Relaxed structures from a DFT study of interstitial Zn near the interface of amorphous HfO2 on amorphous InGaZn4O7

They can include metastable forms and reference structures, such as a clean host or a free molecule. Learned potentials proposed many of the starting structures, and made any amorphous part.

A periodic cell (Ga11Hf40In11O157Zn45, charge +2), relaxed in HSE06:
264
Lattice="11 0 0 0 11 0 0 0 26.5684" pbc="T T T"
O 4.401 8.624 0.052
O 10.944 7.085 0.513
O 2.944 6.456 0.662
In 1.399 2.408 0.889
O 9.728 9.67 0.889
O 6.75 8.938 0.959
Zn 7.327 7.078 1.101
O 6.18 5.514 1.309
Zn 2.942 8.345 1.446
O 1.979 9.974 1.403
O 5.275 0.003 1.478
Zn 5.912 1.851 1.459
O 1.242 4.408 1.458
In 7.915 10.467 1.693
Zn 4.437 5.982 1.976
Zn 0.232 10.395 1.976
Zn 3.419 0.111 2.108
O 10.852 1.456 2.133
Zn 10.139 7.721 2.148
O 7.811 1.432 2.301
O 2.628 1.857 2.494
O 5.403 3.253 2.638
Zn 5.535 9.133 2.572
Zn 6.937 4.38 2.726
O 8.912 4.098 2.751
O 8.422 7.214 2.758
Ga 9.292 2.334 2.851
O 4.26 7.773 2.864
Zn 1.464 5.181 3.177
O 3.441 5.427 3.608
O 0.123 6.562 3.615
O 7.018 9.97 3.65
O 10.562 9.387 3.69
Zn 0.995 1.894 3.777
In 3.725 3.236 3.752
O 4.025 10.566 3.96
In 9.009 5.744 4.157
Zn 5.761 0.304 4.417
O 1.72 3.575 4.435
O 9.962 1.894 4.582
O 7.08 4.907 4.649
Ga 3.639 7.041 4.618
O 2.251 8.382 4.57
Ga 0.456 8.032 4.684
Zn 8.025 8.863 4.813
Zn 10.199 10.972 4.818
O 1.327 0.346 5.121
O 4.998 2.099 5.063
Ga 2.784 10.064 5.16
Zn 6.366 3.384 5.514
O 8.267 7.23 5.692
O 5.081 7.421 5.69
Zn 1.053 4.745 5.918
O 10.049 5.018 5.861
Zn 9.578 3.12 6.145
Zn 6.509 6.145 6.14
O 8.875 10.339 6.077
O 2.409 6.133 6.259
O 6.032 10.869 6.384
O 0.067 7.991 6.466
Ga 1.207 1.411 6.668
O 7.783 2.429 6.731
Zn 4.694 1.334 6.805
Zn 5.34 9.001 6.791
Ga 7.707 0.524 6.944
O 0.498 3.063 6.927
O 5.346 4.522 6.907
O 3.328 9.545 6.876
In 9.474 6.616 7.335
O 2.862 1.158 7.417
Zn 10.307 9.585 7.412
Zn 3.702 5.324 7.52
Zn 2.006 7.696 7.527
O 0.021 0.41 7.661
O 7.624 5.559 7.978
In 6.572 3.694 8.447
O 6.354 8.368 8.366
O 5.254 2.042 8.525
Ga 2.676 10.491 8.47
O 7.727 0.277 8.741
Zn 0.652 3.927 8.74
O 10.689 5.61 8.722
O 9.422 8.407 8.729
O 1.375 9.172 8.72
O 2.62 4.181 8.91
O 3.476 6.944 8.858
Zn 3.321 2.383 9.224
Ga 0.23 0.957 9.426
Zn 4.651 8.373 9.498
Zn 5.746 0.55 9.632
In 6.755 6.483 9.624
O 4.183 10.265 9.601
O 2.029 0.79 9.814
O 10.695 2.627 9.817
In 7.735 9.365 9.788
O 5.353 4.931 10.027
In 10.964 8.975 10.312
Zn 8.261 1.386 10.423
O 7.367 3.153 10.405
O 10.118 10.892 10.364
In 3.304 5.545 10.46
Ga 10.293 5.956 10.459
O 8.446 6.142 10.871
O 6.084 8.014 10.866
O 4.072 2.101 11.042
O 0.561 7.15 11.028
O 6.924 10.996 11.08
Zn 5.567 3.373 11.364
In 3.321 0.008 11.536
O 8.956 8.88 11.472
Zn 8.441 4.294 11.631
O 10.438 4.587 11.705
Zn 10.776 2.653 11.775
O 1.587 9.821 11.898
O 3.718 6.949 12.046
O 2.315 4.626 12.085
Zn 2.065 7.978 12.16
Zn 9.417 10.645 12.223
O 9.087 1.624 12.276
Zn 2.754 2.695 12.408
Zn 8.301 7.411 12.539
Ga 5.169 7.976 12.573
O 4.707 9.763 12.572
Zn 6.367 10.801 12.927
O 1.026 1.854 12.98
Zn 0.569 5.46 13.075
O 5.147 4.027 13.166
O 6.543 7.045 13.415
O 3.718 0.96 13.456
O 8.188 4.119 13.555
Zn 3.491 5.117 13.634
Zn 1.031 10.895 13.693
O 6.54 1.63 13.768
Ga 8.265 2.288 13.84
O 1.386 7.141 13.757
O 9.547 6.678 13.873
O 10.198 9.998 13.862
Zn 6.494 5.102 13.965
Zn 10.738 8.145 14.307
O 7.157 9.605 14.271
O 2.964 3.219 14.412
O 10.936 4.284 14.638
Zn 4.069 10.281 14.601
Hf 4.812 2.245 14.675
O 4.508 8.222 14.707
O 2.172 9.754 14.881
Hf 1.144 2.714 14.99
O 9.281 1.536 15.169
Hf 9.278 5.273 15.332
O 3.097 5.78 15.441
Hf 2.565 7.734 15.395
Hf 8.728 10.35 15.356
Hf 6.503 7.855 15.507
O 0.958 0.889 15.619
O 7.265 5.907 15.606
O 4.772 0.702 16.016
O 5.117 3.787 16.032
O 0.631 7.965 16.133
O 8.46 8.359 16.089
O 8.198 3.782 16.238
O 7.535 0.467 16.56
O 10.229 10.015 16.605
O 1.844 3.32 16.82
Hf 1.29 10.279 16.849
O 5.377 6.559 17.004
O 5.864 9.101 16.999
Hf 3.394 4.644 17.111
O 9.809 6.031 17.129
Hf 8.736 2.079 17.203
O 2.884 8.758 17.177
Hf 6.59 4.712 17.355
Hf 10.069 8.047 17.419
Hf 5.839 0.062 17.659
O 1.938 0.671 18.095
O 10.258 3.502 18.055
Hf 4.466 7.927 18.157
O 10.142 1.032 18.294
O 7.246 2.849 18.321
O 2.982 6.215 18.334
Hf 0.917 2.286 18.504
O 4.884 4.244 18.49
O 0.305 9.38 18.615
O 7.677 5.83 18.759
O 8.741 8.645 18.901
O 7.473 0.252 19.02
O 4.714 9.869 18.966
O 5.093 1.469 19.225
O 2.318 3.77 19.231
Hf 9.56 5.077 19.172
O 0.322 6.835 19.35
Hf 9.351 10.592 19.537
O 5.603 7.391 19.81
Hf 4.179 3.199 20.069
Hf 1.858 5.651 20.075
Hf 7.649 7.595 20.209
Hf 7.196 1.958 20.294
Hf 1.044 8.725 20.326
O 8.639 3.611 20.374
O 0.642 1.968 20.519
Hf 4.355 10.941 20.57
O 10.94 4.637 20.725
O 2.729 7.547 20.664
O 2.402 10.243 20.657
O 8.975 1.097 20.834
O 9.002 6.37 20.902
O 10.874 10.316 21.02
O 5.891 3.393 21.099
O 3.326 1.631 21.187
O 3.591 4.989 21.177
O 8.364 9.475 21.282
O 6.159 0.482 21.445
Hf 10.018 2.701 21.534
Hf 4.679 7.354 21.638
Hf 1.579 0.685 21.85
O 4.742 9.394 21.89
O 10.964 7.95 22.028
O 6.732 7.894 22.1
O 1.404 5.897 22.312
Hf 10.232 5.856 22.417
Hf 6.676 9.936 22.617
O 7.821 2.498 22.659
O 5.688 5.863 22.677
Hf 9.906 9.829 22.797
O 10.845 1.169 22.942
Hf 6.527 4.07 22.929
O 1.798 3.256 23.003
Hf 3.011 4.699 23.126
O 1.43 9.734 23.117
O 10.291 3.887 23.194
O 8.266 5.469 23.395
O 3.562 7.253 23.367
Hf 1.552 7.689 23.416
O 8.292 10.873 23.503
O 4.64 3.466 23.658
O 8.864 8.221 23.74
O 2.355 0.954 23.822
Hf 7.1 7.054 24.069
O 5.73 0.631 24.334
O 10.97 6.718 24.434
Hf 7.636 1.509 24.518
Hf 0.572 2.496 24.451
O 6.148 8.909 24.455
Hf 4.031 1.892 24.9
O 7.202 3.574 24.937
Zn 9.118 4.135 24.863
O 2.458 5.627 24.871
O 10.605 9.789 24.856
Hf 1.833 10.427 25.101
O 9.495 1.959 25.152
O 5.592 6.136 25.262
O 2.087 8.386 25.266
Hf 3.877 7.129 25.472
Hf 9.85 8.016 25.578
O 2.364 2.874 25.662
O 10.928 4.088 25.707
O 3.67 0.026 25.794
O 8.186 6.989 25.895
Zn 9.789 0.223 26.028
O 0.728 0.9 26.031
Hf 5.62 10.162 26.049
O 7.531 0.233 26.231
Zn 5.926 4.406 26.24
O 5.144 2.608 26.39
Hf 1.091 5.576 26.4

A periodic cell (Ga11Hf40In11O157Zn45, charge +1, net moment 1 μB), relaxed in HSE06:
264
Lattice="11 0 0 0 11 0 0 0 26.5684" pbc="T T T"
O 4.4 8.622 0.044
O 10.938 7.084 0.508
O 2.944 6.452 0.654
In 1.402 2.408 0.891
O 9.729 9.666 0.856
O 6.746 8.939 0.957
Zn 7.325 7.078 1.105
O 6.178 5.514 1.296
O 1.976 9.976 1.353
Zn 5.913 1.843 1.46
O 1.242 4.409 1.45
Zn 2.947 8.345 1.454
O 5.265 10.999 1.466
In 7.925 10.457 1.696
Zn 4.438 5.97 1.98
Zn 0.236 10.391 1.972
Zn 3.412 0.104 2.11
O 10.848 1.453 2.112
Zn 10.147 7.716 2.16
O 7.808 1.43 2.279
O 2.625 1.848 2.491
O 5.382 3.261 2.604
Zn 5.533 9.131 2.587
O 8.905 4.097 2.73
Zn 6.929 4.371 2.719
O 8.422 7.208 2.746
Ga 9.288 2.333 2.84
O 4.26 7.765 2.854
Zn 1.46 5.172 3.18
O 3.439 5.418 3.601
O 0.122 6.556 3.609
O 7.02 9.969 3.645
O 10.567 9.376 3.663
Zn 0.988 1.886 3.776
In 3.725 3.229 3.76
O 4.031 10.551 3.951
In 9.005 5.737 4.152
Zn 5.766 0.305 4.421
O 1.711 3.571 4.426
O 2.253 8.377 4.549
O 9.957 1.89 4.567
O 7.073 4.904 4.634
Ga 3.63 7.023 4.627
Ga 0.459 8.027 4.679
Zn 8.02 8.861 4.822
Zn 10.197 10.964 4.804
O 1.325 0.335 5.114
O 5.008 2.096 5.055
Ga 2.786 10.055 5.157
Zn 6.379 3.381 5.52
O 8.27 7.222 5.687
O 5.09 7.421 5.671
Zn 1.057 4.741 5.913
O 10.054 5.014 5.856
Zn 9.586 3.113 6.143
Zn 6.51 6.14 6.137
O 8.88 10.329 6.072
O 2.425 6.132 6.243
O 6.033 10.863 6.386
O 0.08 7.986 6.464
Ga 1.211 1.403 6.662
O 7.79 2.426 6.736
Zn 4.699 1.339 6.804
Zn 5.345 8.995 6.779
Ga 7.713 0.52 6.938
O 0.503 3.058 6.925
O 5.353 4.519 6.909
O 3.324 9.524 6.874
In 9.48 6.607 7.331
O 2.867 1.145 7.414
Zn 10.311 9.58 7.403
Zn 3.703 5.31 7.517
Zn 2.015 7.698 7.52
O 0.026 0.404 7.664
O 7.638 5.552 7.976
In 6.593 3.678 8.441
O 6.36 8.36 8.36
O 5.252 2.038 8.533
Ga 2.68 10.486 8.468
O 7.731 0.271 8.74
Zn 0.653 3.921 8.735
O 10.699 5.609 8.73
O 9.433 8.407 8.732
O 1.385 9.166 8.732
O 2.621 4.175 8.911
O 3.471 6.938 8.861
Zn 3.326 2.378 9.226
Ga 0.236 0.955 9.425
Zn 4.654 8.369 9.473
Zn 5.76 0.531 9.613
In 6.753 6.471 9.616
O 4.188 10.261 9.604
O 2.035 0.788 9.818
O 10.696 2.623 9.822
In 7.741 9.356 9.78
O 5.35 4.926 10.042
In 10.963 8.969 10.305
Zn 8.265 1.384 10.42
O 7.37 3.149 10.42
O 10.127 10.892 10.375
In 3.304 5.539 10.459
Ga 10.294 5.951 10.464
O 8.445 6.143 10.878
O 6.073 8.007 10.86
O 4.061 2.106 11.058
O 0.555 7.149 11.05
O 6.93 10.992 11.082
Zn 5.565 3.37 11.361
In 3.33 0.01 11.534
O 8.953 8.879 11.478
Zn 8.438 4.293 11.635
O 10.433 4.585 11.718
Zn 10.774 2.65 11.775
O 1.6 9.824 11.918
O 2.301 4.629 12.091
O 3.718 6.923 12.09
Zn 2.068 7.975 12.164
Zn 9.413 10.642 12.223
O 9.088 1.622 12.286
Zn 2.745 2.702 12.409
Zn 8.299 7.406 12.534
Ga 5.174 7.973 12.551
O 4.706 9.757 12.585
Zn 6.368 10.8 12.923
O 1.022 1.857 12.993
Zn 0.58 5.46 13.071
O 5.15 4.025 13.176
O 6.536 7.054 13.423
O 3.719 0.957 13.47
O 8.191 4.124 13.569
Zn 3.501 5.141 13.618
Zn 1.037 10.895 13.688
O 6.541 1.628 13.778
Ga 8.264 2.29 13.84
O 1.381 7.15 13.769
O 9.536 6.687 13.886
O 10.196 10.006 13.87
Zn 6.494 5.107 13.965
Zn 10.734 8.151 14.304
O 7.148 9.612 14.285
O 2.965 3.228 14.416
O 10.94 4.293 14.65
Zn 4.07 10.282 14.607
Hf 4.811 2.249 14.674
O 4.5 8.235 14.744
O 2.168 9.765 14.898
Hf 1.145 2.72 14.991
O 9.276 1.544 15.178
Hf 9.275 5.277 15.332
O 3.098 5.787 15.439
Hf 2.561 7.741 15.403
Hf 8.724 10.357 15.358
Hf 6.497 7.862 15.509
O 0.95 0.901 15.634
O 7.261 5.913 15.612
O 4.772 0.711 16.028
O 5.118 3.791 16.039
O 0.624 7.979 16.141
O 8.456 8.367 16.095
O 8.197 3.791 16.251
O 7.533 0.472 16.566
O 10.219 10.026 16.615
O 1.848 3.326 16.826
Hf 1.282 10.285 16.852
O 5.372 6.558 17.013
O 5.866 9.102 17.013
Hf 3.399 4.649 17.102
O 9.805 6.037 17.132
Hf 8.734 2.084 17.208
O 2.874 8.76 17.193
Hf 6.588 4.719 17.359
Hf 10.06 8.054 17.42
Hf 5.838 0.066 17.663
O 1.937 0.672 18.103
O 10.259 3.509 18.059
Hf 4.461 7.931 18.161
O 10.14 1.04 18.3
O 7.243 2.852 18.328
O 2.978 6.213 18.334
Hf 0.918 2.29 18.503
O 4.881 4.248 18.494
O 0.293 9.386 18.623
O 7.675 5.835 18.765
O 8.735 8.65 18.905
O 7.473 0.256 19.025
O 4.71 9.873 18.97
O 5.089 1.472 19.227
O 2.313 3.769 19.241
Hf 9.559 5.085 19.173
O 0.321 6.839 19.352
Hf 9.351 10.595 19.539
O 5.603 7.398 19.813
Hf 4.177 3.202 20.069
Hf 1.858 5.653 20.074
Hf 7.647 7.604 20.217
Hf 7.196 1.962 20.298
Hf 1.043 8.727 20.328
O 8.638 3.618 20.378
O 0.642 1.97 20.52
Hf 4.352 10.945 20.572
O 10.938 4.642 20.724
O 2.733 7.551 20.656
O 2.399 10.246 20.654
O 8.977 1.102 20.835
O 9.002 6.378 20.904
O 10.874 10.319 21.025
O 5.889 3.397 21.099
O 3.324 1.633 21.191
O 3.59 4.994 21.175
O 8.362 9.481 21.284
O 6.157 0.486 21.442
Hf 10.02 2.706 21.533
Hf 4.677 7.362 21.64
Hf 1.576 0.684 21.852
O 4.735 9.402 21.897
O 10.963 7.954 22.027
O 6.727 7.908 22.104
O 1.404 5.902 22.307
Hf 10.231 5.861 22.42
Hf 6.666 9.95 22.632
O 7.816 2.5 22.658
O 5.693 5.868 22.663
Hf 9.9 9.831 22.799
O 10.845 1.175 22.939
Hf 6.53 4.076 22.928
O 1.8 3.261 23.002
Hf 3.013 4.705 23.125
O 1.444 9.733 23.116
O 10.291 3.891 23.191
O 8.267 5.475 23.391
O 3.559 7.247 23.364
Hf 1.548 7.691 23.42
O 8.293 10.882 23.502
O 4.643 3.47 23.651
O 8.859 8.23 23.741
O 2.35 0.955 23.82
Hf 7.099 7.059 24.07
O 5.735 0.615 24.306
O 10.962 6.725 24.43
Hf 7.63 1.512 24.527
Hf 0.578 2.494 24.451
O 6.146 8.906 24.457
O 10.61 9.791 24.845
Hf 4.034 1.889 24.887
O 7.209 3.582 24.933
Zn 9.124 4.134 24.864
O 2.45 5.628 24.865
O 9.494 1.96 25.148
Hf 1.838 10.424 25.108
O 5.588 6.128 25.247
O 2.086 8.38 25.266
Hf 3.876 7.124 25.473
Hf 9.844 8.027 25.588
O 2.376 2.868 25.66
O 10.935 4.088 25.7
O 3.678 0.025 25.777
O 8.182 6.993 25.89
Zn 9.794 0.228 26.03
O 0.73 0.906 26.017
Hf 5.62 10.16 26.056
O 7.525 0.232 26.224
Zn 5.93 4.4 26.243
O 5.17 2.586 26.362
Hf 1.091 5.58 26.404
